Calculated properties

We ran transition-state theory on r2SCAN+rVV10 on tetrakis(dimethylamido)hafnium adsorbed on a full inhibitor layer of methanesulfonic acid (bound by MeSO3H → CH3SO3* + ½ H2; 5.7 per nm²) on bare Ru(0001) slab (lateral cell area: 1.57 nm²) (remark: not checked against measurements; with estimated vibrations) and found that its log10 of the rate constant of molecular desorption in s⁻¹ (150 °C) is 12.0. We ran transition-state theory on rev-vdW-DF2//r2SCAN+rVV10 on trimethylgallium adsorbed on amorphous SiO₂ with 4.1×10¹⁴ OH/cm² (lateral cell area: 1.45 nm²) (remark: not checked against measurements; one patch of a glass that a learned potential made; the slab has a lower form) and found that its log10 of the rate constant of molecular desorption in s⁻¹ (150 °C) is 12.5.